## hydroxylated (101) face of α-cristobalite SiO₂ with 4.9 OH nm⁻² present as single silanols, band of the Si-O stretch of OH bonded to Hf and Si (one mode per cell) at the reacting site after the step O-HfCl3* + H2Se → O-HfCl2(SeH)* + HCl (earlier: HfCl4 binds at O-H and loses Cl as HCl), cell area 1.6 nm²
r2SCAN+rVV10 results
remark: such values missed their lab check in r2SCAN+rVV10; the product may have lower forms
harmonic wavenumber: 823 cm-1
harmonic wavenumber with D in place of H: 801 cm-1